First-principles data

Within DFT (r2SCAN), a Zn atom (neighbours O at 1.96, 1.98 and 1.98 Å; nearest metal Zn at 2.94 Å; 1.77 Å from the defect) at an O vacancy (charge +1; the missing O was bonded to 2 Ga and 1 Zn; nearest metals Zn at 1.8 Å, Ga at 1.8 Å, Ga at 2.8 Å, Ga at 3.7 Å and In at 3.9 Å) in low-density amorphous InGaZnO4 (5.24 g/cm³) (remark: a learned potential made the glass; this form is never the stable one in HSE06) is found to have a s-orbital spin population in the atom's PAW sphere of 0.020 electrons, a p-orbital spin population in the atom's PAW sphere of 0.022 electrons and a d-projected spin population within the atomic PAW sphere of 0.012 electrons.